We ran r²SCAN+rVV10 on one Zr adatom at the A step of Cu(111), the step with a square microfacet (remark: this method missed its lab check on barriers; the adatom is metastable, as it's lower once it enters or rearranges the surface; a lower route may have been missed) and found that its descent saddle-point energy for the exchange mechanism, relative to the upper-edge adsorption site is 0.305 eV.